Computed values

Calculations on ordered KFeAl0.5Ga0.5H6 in C2 ((001) in-plane biaxial strain of +3%, no out-of-plane cell relaxation) with r2SCANh yield a theoretical E_gap of 2.8 eV.

With DFT (PBEsol), we obtain for TaW7 in C2/m (+1.6% [100] uniaxial strain, lateral dimensions fixed) a theoretical E_gap of 0.0 eV.

With PBEsol0, we obtain for C4Cl3CoO4Si in R3 (at a pressure of 4.5 GPa) a theoretical E_gap of 6.0 eV.

With SCAN+rVV10, we obtain for Ni2Ge in P-62m (at the lattice parameters of Pt2Ge) a theoretical E_gap of 0.0 eV.